Computed values

Sr2CuTiSe5 [Cmc21]
functional: r2SCAN meta-GGA
DOS at the Fermi level: 0.45 per eV per atom

CsCl-type TbCd
functional: r2SCAN meta-GGA
DOS at the Fermi level: 1.09 per eV per atom

Ni2ZnGa2 [P4/mbm]
functional: r2SCAN meta-GGA
DOS at the Fermi level: 0.21 per eV per atom

Ti12ZnAl3 [P4/mmm]
functional: r2SCAN meta-GGA
DOS at the Fermi level: 0.91 per eV per atom

AgInS2 [Pmn21]
functional: r²SCAN+rVV10
DOS at the Fermi level: 0.033 per eV per atom

Sc4ZrAl5 [P4/mmm]
functional: r2SCAN meta-GGA
DOS at the Fermi level: 0.49 per eV per atom

ScPtSi [P-6m2]
functional: r2SCAN meta-GGA
DOS at the Fermi level: 0.34 per eV per atom

ScAu7Zn5 [Imm2]
functional: r2SCAN meta-GGA
DOS at the Fermi level: 0.36 per eV per atom

Ba3Pd3Zn8 [Immm]
functional: r2SCAN meta-GGA
DOS at the Fermi level: 0.47 per eV per atom

Sc4AuPSe2 [P2/m]
functional: r2SCAN meta-GGA
DOS at the Fermi level: 0.55 per eV per atom

Ca5ScAg6 [Cmmm]
functional: r2SCAN meta-GGA
DOS at the Fermi level: 0.76 per eV per atom

Ba3Zn2Ge2 [C2/m]
functional: r2SCAN meta-GGA
DOS at the Fermi level: 0.51 per eV per atom

HfTi3Pd2 [P4mm]
functional: r2SCAN meta-GGA
DOS at the Fermi level: 0.61 per eV per atom

Fe3GaAs [P-6m2]
functional: r2SCAN meta-GGA
DOS at the Fermi level: 0.50 per eV per atom

CaAuIn [P-6m2]
functional: r2SCAN meta-GGA
DOS at the Fermi level: 0.41 per eV per atom

Sc2CoGa2 [C2/m]
functional: r2SCAN meta-GGA
DOS at the Fermi level: 0.52 per eV per atom

Ta5Mn [P4/mmm]
functional: r2SCAN meta-GGA
DOS at the Fermi level: 0.81 per eV per atom

La2MgIn [Fm-3m]
functional: r2SCAN meta-GGA
DOS at the Fermi level: 0.85 per eV per atom

Sc3Pd12Sb [P4/mmm]
functional: r2SCAN meta-GGA
DOS at the Fermi level: 0.36 per eV per atom

Hf2MoC3 [P-3m1]
functional: r2SCAN meta-GGA
DOS at the Fermi level: 0.21 per eV per atom

Sr2CuIO6 [I4/m]
functional: r2SCAN meta-GGA
DOS at the Fermi level: 0.10 per eV per atom

TaVMo2 [Pmma]
functional: r2SCAN meta-GGA
DOS at the Fermi level: 0.66 per eV per atom

CrFe [P4/nmm]
functional: r2SCAN meta-GGA
DOS at the Fermi level: 0.79 per eV per atom

Mg3Ag2Au2 [C2/m]
functional: r2SCAN meta-GGA
DOS at the Fermi level: 0.27 per eV per atom

Y6Mg5Au [Cmmm]
functional: r2SCAN meta-GGA
DOS at the Fermi level: 0.83 per eV per atom

Ni8Rh6Zn [P-1]
functional: r2SCAN meta-GGA
DOS at the Fermi level: 0.97 per eV per atom

K3Cu8Se6 [C2/m]
functional: r2SCAN meta-GGA
DOS at the Fermi level: 0.33 per eV per atom

Rh17Ge22 [I-42d]
functional: r2SCAN meta-GGA
DOS at the Fermi level: 0.39 per eV per atom

Sc2Co3Ru [P63/mmc]
functional: r2SCAN meta-GGA
DOS at the Fermi level: 0.81 per eV per atom

W4Cr3 [P6/mmm]
functional: r2SCAN meta-GGA
DOS at the Fermi level: 1.08 per eV per atom

Ta3W [R-3m]
functional: r2SCAN meta-GGA
DOS at the Fermi level: 0.99 per eV per atom

Au3GaSn [P21/m]
functional: r2SCAN meta-GGA
DOS at the Fermi level: 0.34 per eV per atom